According to r2SCAN, CoY2Zn3 [No. 8] (remark: metallic, and in good metals electrons carry most of the heat) has a bulk over shear modulus of 2.29, a longitudinal sound speed of 4.24 km/s, a transverse sound speed of 2.23 km/s, a mean sound speed of 2.49 km/s, a Debye temperature of 277 K and a minimum lattice thermal conductivity of 0.68 W/(m K).
According to r2SCAN, BaCu2F8 [P-1] has an energy of formation of -2.33 eV per atom.
At the r2SCAN level, Ba3O7Ru [No. 127] shows a colour CIELAB (L*) of 61, a colour CIELAB (a*) of -1, a colour CIELAB (b*) of -8 and a colour CIELAB (C*) of 8.
According to r²SCAN+U, Cs2LaPu3O12 [C2/m] has an electrons per atom (filled shells, Pu 6d) of 1.6, a band centre from the valence band top (filled shells, Pu 6d) of -3.49 eV, an electrons per atom (filled shells, Pu 5f) of 4.7, a band centre from the valence band top (filled shells, Pu 5f) of -1.97 eV, an electrons per atom (filled shells, O 2p) of 4.5 and a band centre from the valence band top (filled shells, O 2p) of -2.44 eV.
According to r2SCAN, CaRuO3 [Cmcm] has an elastic constant (C44) of 77.7 GPa, an elastic constant (C55) of 73.6 GPa and an elastic constant (C66) of 105 GPa.
According to r2SCAN, La5AlSi2 [I4/mcm] has a magnetisation of 0.006 T and a spin polarisation at Fermi level of 29 %.
According to r²SCAN+U, MnWO4 [I-4m2] has a plasma frequency of 0.48 eV, a rms Fermi velocity of 1.81 ×10⁵ m/s, a resistivity times mean free path of 461 ×10⁻¹⁶ Ω m², a lowest plasma frequency of 0.22 eV, a highest plasma frequency of 0.56 eV and a resistivity times mean free path along best axis of 356 ×10⁻¹⁶ Ω m².
According to r2SCAN, Mn2Pd6Pt [C2/m] has a volume of 14.9 Å³ per atom.
At the HSE06 level, RbSc2Cl6 [C2/m] shows a sizes of the largest moments within atomic spheres (Sc) of 0.31 μB.
According to r2SCAN, EuGe2Ni2 [No. 139] has a plasma frequency of 3.94 eV, a rms Fermi velocity of 3.45 ×10⁵ m/s, a resistivity times mean free path of 11.7 ×10⁻¹⁶ Ω m², a lowest plasma frequency of 3.45 eV, a highest plasma frequency of 4.16 eV and a resistivity times mean free path along best axis of 10.5 ×10⁻¹⁶ Ω m².
At the r2SCAN level, Ga3Mg8Sn2 [No. 65] shows an interband ε2 (3 eV) of 20 and an interband ε2 (5 eV) of 2.9.
According to r2SCAN, ordered Mg1.5Zn4.5Au [No. 71] has an interband ε2 (0.5 eV) of 132, an interband ε2 (0.75 eV) of 86, an interband ε2 (1 eV) of 50, an interband ε2 (1.25 eV) of 32, an interband ε2 (1.5 eV) of 27 and an interband ε2 (2 eV) of 21.
At the r2SCAN level, FePt2V2 [No. 12] shows a states at the Fermi level per eV per atom of its element (V 3d) of 1.30, a states at the Fermi level per eV per atom of its element (Fe 3d) of 0.68 and a states at the Fermi level per eV per atom of its element (Pt 5d) of 0.33.
At the r2SCAN level, C4MgSc3 [No. 71] shows a nearest neighbours (C–C) of 1.42 Å, a nearest neighbours (Mg–C) of 2.28 Å and a nearest neighbours (Sc–C) of 2.33 Å.
At the r2SCAN level, InIrLa [No. 62] shows an elastic constant (C11) of 136 GPa, an elastic constant (C12) of 85.9 GPa, an elastic constant (C13) of 68.2 GPa, an elastic constant (C22) of 125 GPa, an elastic constant (C23) of 103 GPa and an elastic constant (C33) of 151 GPa.
According to r²SCAN+rVV10, C9H8N2S [No. 78] has an energy of formation of -0.01 eV per atom.
At the r²SCAN+rVV10 level, CdKNaS4Sn [No. 82] shows an electron density of states mass of 0.31 m_e, an effective density of conduction states at 300 K of 4.3e+18 per cm³, a distance to the next conduction band of 1.66 eV, a hole mass of 1.3 m_e, a hole density of states mass of 1.4 m_e and an effective density of valence states at 300 K of 4.4e+19 per cm³.
According to r2SCAN, BaCu2Al5 [Immm] has a mean Bader basin volume (Ba) of 25.2 Å³, a mean Bader basin volume (Cu) of 26.5 Å³ and a mean Bader basin volume (Al) of 14.3 Å³.
At the r²SCAN+rVV10 level, La4OP2Sb [No. 63] shows an electrons per atom (filled shells, Sb 5p) of 3.9, a band centre from the Fermi level (filled shells, Sb 5p) of -2.11 eV, an electrons per atom (filled shells, P 3p) of 3.8, a band centre from the Fermi level (filled shells, P 3p) of -2.52 eV, an electrons per atom (filled shells, O 2p) of 4.7 and a band centre from the Fermi level (filled shells, O 2p) of -4.75 eV.
At the r²SCAN+rVV10 level, As2Mn2Ra [No. 139] shows a sizes of spin moments (with spin-orbit coupling, Mn) of 3.94 μB.
According to r2SCAN, BSbSc3 [No. 221] has an energy of formation of -0.75 eV per atom.
According to r2SCAN, U3NiRu2Al3 [P-62m] (remark: metallic, and in good metals electrons carry most of the heat) has a bulk over shear modulus of 2.42, a longitudinal sound speed of 4.37 km/s, a transverse sound speed of 2.26 km/s, a mean sound speed of 2.53 km/s, a Debye temperature of 286 K and a minimum lattice thermal conductivity of 0.72 W/(m K).
According to r2SCAN, TlYHgF6 [P312] has a calculated band gap of 3.36 eV.
At the r2SCAN level, C16H12N2O6Zn [P-1] shows a r2SCAN gap without the coupling of 2.92 eV.